formula, symmetry, theory, remark, ΔH_mix relative to Pb₂CdSe₃ (Immm) and Pb₂CdTe₃ (Immm) [meV/atom]
ordered Pb₂CdTe₁.₅Se₁.₅, C2, vdW-DF-C09, doubtful: the cell and its end members may not have kept one structure, 14.01